Computed values

[DFT (r2SCAN)] MoAl (P63/mmc, No. 194): ρ = 6.625 g/cm^3, mean nearest-neighbour distance = 2.756 Å, a-axis lattice constant = 2.832 Å, c-axis lattice parameter = 8.875 Å, avg. NN distance at the Mo site (12 neighbors) = 2.794 Å
[PET-MAD-S 1.6 (machine-learned potential)] Be2Pb3S3Se2 (R-3m): min. optical phonon freq. at Γ (imag. as negative) = -167.2 cm⁻¹
[DFT-PBEsol] TaNb5Te6 (P-62m, No. 189): longitudinal sound velocity v_l (polycrystalline) = 4.955 km/s, polycrystalline shear wave velocity = 2.756 km/s, Debye temperature derived from elastic moduli = 331.4 K
[DFT (LDA)] aluminum thiophosphate (I-4, No. 82) (remark: doubtful: it includes the strain energy of another functional's geometry): formation enthalpy = -0.67 eV/atom